Computed values

Crystal	Symmetry	Functional	Remark	Formation energy [eV/atom]
LiNiH3	Pm-3m, no. 221	MS1	-	-0.25
HfAsSb	P4/nmm	PBEsol	-	-0.45
Ag3NbS2TeSe	Cm, no. 8	PET-OMat-S (machine-learned potential)	-	-0.44
HfW2VC4	P4/mmm, no. 123	r²SCAN+SOC	-	-0.29
IrPdMg2	Fm-3m	RPA@r²SCAN	-	-0.51
TaCuSi2	P4/nmm, no. 129	HSE06	-	-0.40
AgHgPO4	Pc, no. 7	LDA	doubtful: it includes the strain energy of another functional's geometry	-1.45
CaY2F8	C2/m	SevenNet-0 (machine-learned potential)	-	-3.99
BaNa2La	P4/mmm	MS1	-	0.21
ZnCu4S4Te	I-4, no. 82	r²SCAN	-	-0.36
Sc9HfZr2	Immm, no. 71	vdW-DF-C09	doubtful: it includes the strain energy of another functional's geometry	0.05
Ti3VRh2Pt2	Fmmm, no. 69	r²SCAN+SOC	not the ground state; doubtful: it includes the strain energy of another functional's geometry	-0.77
Ta2HfAsP2	Amm2, no. 38	r²SCAN	-	-0.94
Li2CaThTe4	P2/m, no. 10	r²SCAN+SOC	-	-1.45
La2Ni8AlSi	Immm, no. 71	r²SCAN	-	-0.46
AuAsS2	P-1	PBEsol	-	-0.04
Ge2SnSi5	Cm, no. 8	MACE-MPA-0 (machine-learned potential)	-	0.16
Na3InP2O8	C2/m, no. 12	r²SCAN	-	-2.38
Pd6AgAu3Sn2	Cm, no. 8	HSE06	-	-0.43
Co9Ni2Ir	P-62m, no. 189	r²SCAN+rVV10	-	-0.02
Co2AlGe2	P-3m1, no. 164	RPA@r²SCAN	-	-0.21
CsO4Br	F-43m, no. 216	r²SCAN	doubtful: two programs disagree under PBEsol	-0.46
CaYS2	P4/mmm	r²SCAN	-	-2.35
Zn4TaNbN6	C2, no. 5	r²SCAN+rVV10	-	-0.66